DFT results

the aqueous oxidation of the Si-H bond of Si(SiH3)(PH2)(OH)-H (a cluster model of silicon with phosphorus) by HO2⁻, 3 further explicit waters, etchant at 1 mol/L, multistep oxidation | PBE0-D3(BJ)/SMD//B3LYP-D4 (remark: this method missed its lab check) | ΔG<sub>RC</sub> relative to isolated reactants (T = 25 °C) -12.9 kJ/mol | Gibbs free energy of the first transition state (Si-O bond formation) relative to the separated reactants at 25 °C 20.2 kJ/mol | ΔG of the adduct intermediate with respect to the separate reactants at 25 °C -3.0 kJ/mol | Gibbs energy at 25 °C of the second activated complex (formation of H–O, scission of Si–H and O–O, transfer of hydrogen) taking the separated reactants as zero 34.0 kJ/mol | G<sub>rel</sub> of the product complex (25 °C, reference: infinitely separated reactants) -452.4 kJ/mol